amorphous In-Ga-Zn oxide (In:Ga:Zn = 2:3:1), O atom (bonded to 1 In and 2 Ga; 3.91 Å from the defect) at an O vacancy with one H 5.5 Å away (charge +1; as H on metal; the missing O was bonded to 1 In and 2 Ga; the metals nearest to the vacant site are Ga at 1.8 Å, Ga at 2.1 Å, In at 2.3 Å, Ga at 2.8 Å and Ga at 3.3 Å)
functional: HSE06 on r2SCAN geometries
remark: such values missed their lab check; a learned potential made the glass
quadrupole coupling C_Q of ¹⁷O: 6.29 MHz